the Σ9 (110) twist grain boundary in bcc W / r2SCAN (remark: this method missed its lab check) / grain boundary energy: 1.603 J/m² / excess volume per area: 0.16 Å